Relaxed structures from a DFT study of NiCp2 adsorbed on Ni/Si-terminated NiSi(111) precovered with 7.8 Ni per nm²

They can include metastable forms and reference structures, such as a clean host or a free molecule. Learned potentials proposed many of the starting structures, and made any amorphous part.

A slab (C10H10Ni69Si64), relaxed in rev-vdW-DF2 with the first 68 atoms held:
153
Lattice="12.7812 0 0 -2.3901 12.0786 0 0 0 27.5" pbc="T T F"
Si 12.391 1.375 6
Si 5.402 4.395 6
Si 11.195 7.415 6
Si 4.207 10.434 6
Ni 7.761 0.351 6.214
Ni 0.773 3.371 6.214
Ni 6.566 6.391 6.214
Ni -0.422 9.41 6.214
Si 2.795 2.331 6.349
Si 8.588 5.351 6.349
Si 1.6 8.37 6.349
Si 7.393 11.39 6.349
Si 8.068 2.721 6.425
Si 1.08 5.741 6.425
Si 6.873 8.76 6.425
Si -0.115 11.78 6.425
Ni 10.09 1.681 6.56
Ni 3.102 4.701 6.56
Ni 8.895 7.721 6.56
Ni 1.907 10.74 6.56
Si 5.46 0.657 6.774
Si 11.253 3.677 6.774
Si 4.265 6.697 6.774
Si 10.058 9.716 6.774
Ni 4.741 2.824 7.511
Ni 10.534 5.844 7.511
Ni 3.546 8.863 7.511
Ni 9.339 11.883 7.511
Ni 1.213 1.257 7.78
Ni 7.007 4.277 7.78
Ni 0.018 7.296 7.78
Ni 5.811 10.316 7.78
Si 7.483 0.404 8.517
Si 0.494 3.424 8.517
Si 6.288 6.443 8.517
Si -0.701 9.463 8.517
Ni 8.646 2.4 8.731
Ni 1.658 5.42 8.731
Ni 7.451 8.439 8.731
Ni 0.463 11.459 8.731
Si 10.668 1.36 8.866
Si 3.16 1.75 8.942
Si 3.68 4.379 8.866
Si 8.953 4.77 8.942
Si 9.473 7.399 8.866
Si 1.965 7.789 8.942
Si 2.485 10.419 8.866
Si 7.758 10.809 8.942
Ni 5.182 0.71 9.077
Ni 10.975 3.73 9.077
Ni 3.987 6.749 9.077
Ni 9.78 9.769 9.077
Si 6.345 2.706 9.291
Si -0.643 5.725 9.291
Si 5.15 8.745 9.291
Si -1.838 11.765 9.291
Ni -0.167 1.853 10.028
Ni 5.627 4.873 10.028
Ni -1.362 7.892 10.028
Ni 4.432 10.912 10.028
Ni 9.087 0.286 10.296
Ni 2.099 3.305 10.296
Ni 7.892 6.325 10.296
Ni 0.903 9.345 10.296
Si 8.368 2.453 11.033
Si 1.38 5.472 11.033
Si 7.173 8.492 11.033
Si 0.185 11.512 11.033
Ni 3.72 1.447 11.293
Ni 9.511 4.468 11.292
Ni 2.525 7.484 11.279
Ni 8.317 10.508 11.306
Si 5.754 0.347 11.406
Si 11.061 0.758 11.421
Si 11.542 3.364 11.415
Si 4.069 3.779 11.424
Si 4.55 6.375 11.409
Si 9.86 6.812 11.432
Si 10.351 9.405 11.42
Si 2.877 9.814 11.414
Ni 6.084 2.734 11.607
Ni -0.906 5.752 11.602
Ni 4.888 8.761 11.589
Ni -2.093 11.793 11.604
Si 1.386 1.768 11.826
Si 7.18 4.78 11.824
Si 0.194 7.804 11.827
Si 5.991 10.824 11.823
Ni 7.677 0.93 12.544
Ni 0.688 3.952 12.544
Ni 6.481 6.971 12.539
Ni -0.496 9.984 12.55
Ni 9.92 2.199 12.672
Ni 2.929 5.229 12.67
Ni 8.712 8.281 12.698
Ni 1.745 11.258 12.662
Ni 5.351 1.083 13.585
Si 3.193 1.574 13.599
Ni 11.159 4.076 13.614
Si 8.987 4.514 13.599
Ni 4.189 7.089 13.609
Si 2.028 7.589 13.585
Ni 3.422 9.46 13.644
Ni 9.971 10.158 13.604
Si 7.794 10.547 13.643
Ni 11.577 0.406 13.658
Ni 4.595 3.448 13.67
Ni 10.391 6.431 13.667
Si 5.693 8.703 13.988
Ni 5.554 10.888 14.042
Ni 0.957 1.853 14.057
Si 6.855 2.675 14.092
Ni 6.726 4.876 14.055
Si -0.112 5.667 14.079
Ni -0.193 7.861 14.068
Si -1.31 11.742 14.079
Si 8.148 6.701 14.256
Si 9.359 0.672 14.383
Si 2.365 3.737 14.4
Si 1.209 9.757 14.402
Si 10.364 8.352 14.81
Si 3.291 11.357 14.848
Si 11.479 2.283 14.897
Si 4.49 5.325 14.926
Ni 0.915 11.903 14.947
Ni 9.091 2.798 14.98
Ni 2.114 5.871 14.971
Ni 7.953 8.775 15.089
Ni 7.292 0.851 15.231
Ni -0.851 9.936 15.239
Ni 0.307 3.877 15.278
Ni 6.141 6.953 15.323
C 7.633 8.565 17.097
C 6.537 7.58 17.207
H 7.566 10.817 17.343
C 7.033 9.867 17.391
H 4.879 10.541 17.384
C 5.334 8.333 17.547
H 8.631 8.311 17.464
C 5.607 9.736 17.457
H 6.728 6.58 17.616
H 4.339 7.896 17.629
Ni 6.257 9.197 19.211
H 7.363 11.354 20.749
H 8.611 8.948 20.781
C 6.874 10.388 20.846
C 7.539 9.109 20.854
H 6.707 7.032 21.003
C 6.542 8.105 20.97
C 5.262 8.764 21.032
C 5.476 10.17 20.996
H 4.706 10.936 21.013
H 4.298 8.267 21.105

A slab (C10H10Ni69Si64), relaxed in rev-vdW-DF2 with the first 68 atoms held:
153
Lattice="12.7812 0 0 -2.3901 12.0786 0 0 0 27.5" pbc="T T F"
Si 12.391 1.375 6
Si 5.402 4.395 6
Si 11.195 7.415 6
Si 4.207 10.434 6
Ni 7.761 0.351 6.214
Ni 0.773 3.371 6.214
Ni 6.566 6.391 6.214
Ni -0.422 9.41 6.214
Si 2.795 2.331 6.349
Si 8.588 5.351 6.349
Si 1.6 8.37 6.349
Si 7.393 11.39 6.349
Si 8.068 2.721 6.425
Si 1.08 5.741 6.425
Si 6.873 8.76 6.425
Si -0.115 11.78 6.425
Ni 10.09 1.681 6.56
Ni 3.102 4.701 6.56
Ni 8.895 7.721 6.56
Ni 1.907 10.74 6.56
Si 5.46 0.657 6.774
Si 11.253 3.677 6.774
Si 4.265 6.697 6.774
Si 10.058 9.716 6.774
Ni 4.741 2.824 7.511
Ni 10.534 5.844 7.511
Ni 3.546 8.863 7.511
Ni 9.339 11.883 7.511
Ni 1.213 1.257 7.78
Ni 7.007 4.277 7.78
Ni 0.018 7.296 7.78
Ni 5.811 10.316 7.78
Si 7.483 0.404 8.517
Si 0.494 3.424 8.517
Si 6.288 6.443 8.517
Si -0.701 9.463 8.517
Ni 8.646 2.4 8.731
Ni 1.658 5.42 8.731
Ni 7.451 8.439 8.731
Ni 0.463 11.459 8.731
Si 10.668 1.36 8.866
Si 3.16 1.75 8.942
Si 3.68 4.379 8.866
Si 8.953 4.77 8.942
Si 9.473 7.399 8.866
Si 1.965 7.789 8.942
Si 2.485 10.419 8.866
Si 7.758 10.809 8.942
Ni 5.182 0.71 9.077
Ni 10.975 3.73 9.077
Ni 3.987 6.749 9.077
Ni 9.78 9.769 9.077
Si 6.345 2.706 9.291
Si -0.643 5.725 9.291
Si 5.15 8.745 9.291
Si -1.838 11.765 9.291
Ni -0.167 1.853 10.028
Ni 5.627 4.873 10.028
Ni -1.362 7.892 10.028
Ni 4.432 10.912 10.028
Ni 9.087 0.286 10.296
Ni 2.099 3.305 10.296
Ni 7.892 6.325 10.296
Ni 0.903 9.345 10.296
Si 8.368 2.453 11.033
Si 1.38 5.472 11.033
Si 7.173 8.492 11.033
Si 0.185 11.512 11.033
Ni 3.726 1.441 11.277
Ni 9.505 4.474 11.332
Ni 2.528 7.485 11.293
Ni 8.313 10.513 11.316
Si 5.751 0.332 11.405
Si 11.046 0.781 11.436
Si 11.539 3.367 11.417
Si 4.074 3.771 11.407
Si 4.553 6.378 11.401
Si 9.848 6.821 11.448
Si 10.338 9.408 11.407
Si 2.878 9.817 11.404
Ni 6.082 2.719 11.587
Ni -0.907 5.762 11.604
Ni 4.889 8.765 11.606
Ni -2.102 11.801 11.594
Si 1.396 1.762 11.824
Si 7.191 4.775 11.824
Si 0.196 7.805 11.818
Si 6.012 10.812 11.797
Ni 0.699 3.94 12.544
Ni 6.473 6.966 12.549
Ni -0.507 9.984 12.536
Ni 7.669 0.947 12.551
Ni 2.938 5.209 12.657
Ni 8.694 8.289 12.739
Ni 1.734 11.252 12.655
Ni 9.909 2.236 12.75
Ni 5.381 1.031 13.608
Si 3.239 1.546 13.578
Ni 4.621 3.419 13.639
Ni 11.173 4.141 13.58
Ni 4.173 7.074 13.604
Si 2.004 7.559 13.595
Ni 3.365 9.426 13.631
Ni 9.96 10.174 13.56
Ni 11.549 0.392 13.662
Si 8.974 4.443 13.694
Ni 10.355 6.423 13.675
Si 7.76 10.5 13.729
Si 6.88 2.638 14.012
Ni 6.716 4.841 14.045
Ni -0.223 7.868 14.047
Si 5.651 8.706 14.032
Ni 5.405 10.88 13.95
Ni 1.032 1.823 14.069
Si -0.099 5.691 14.092
Si -1.331 11.722 14.088
Si 9.291 0.613 14.24
Si 8.12 6.685 14.242
Si 2.42 3.712 14.395
Si 1.167 9.747 14.375
Si 11.64 2.335 14.746
Si 10.361 8.363 14.762
Si 4.496 5.293 14.903
Si 3.209 11.301 14.883
Ni 0.887 11.893 14.949
Ni 2.147 5.842 14.972
Ni 9.318 2.685 15.136
Ni 7.997 8.78 15.163
Ni -0.877 9.926 15.247
Ni 7.267 0.819 15.348
Ni 0.378 3.904 15.253
Ni 6.123 6.935 15.306
Ni 6.803 11.182 15.966
C 8.523 2.886 17.016
C 7.269 2.128 17.067
H 6.282 2.584 17.131
H 8.587 3.969 17.139
C 7.853 8.208 17.127
C 9.59 1.97 17.206
C 6.617 7.423 17.241
C 9.035 0.623 17.431
C 7.582 0.788 17.409
H 8.83 7.782 17.362
C 7.513 9.583 17.407
H 10.602 2.243 17.501
H 6.617 6.362 17.519
C 5.573 8.329 17.575
H 4.532 8.057 17.745
C 6.107 9.624 17.698
H 8.27 10.309 17.712
H 6.862 0.073 17.803
H 5.545 10.468 18.084
H 9.521 0.006 18.193
